First-principles data

At the PBEsol on r2SCAN+rVV10 geometries level, a free-standing (111) slab of polar orthorhombic (Pca21) ZrO₂ with 5 cation layers (polar direction c, 46 Å² surface cell with 1 H⁺ attached to the negative face and 1 Cl⁻ to the positive face) (remark: not checked against measurements; sensitive to the arrangement of H) shows a vacuum level step across the film (positive-polarization side minus negative-polarization side) of 1.21 eV.
According to HSE06 on r2SCAN+rVV10 geometries, a free-standing (101) slab of polar orthorhombic (Pca21) HfO₂ with 8 cation layers (polar axis: c, cell area: 36 Å², positive face: N replaces O, negative face: H⁺ added, 1 of each per cell) (remark: not checked against measurements; sensitive to the arrangement of H) has a vacuum level step across the film (positive-polarization side minus negative-polarization side) of 0.84 eV and an ionization energy shift with respect to the bare film (referenced to the bulk band edge, average of both faces) of -0.35 eV.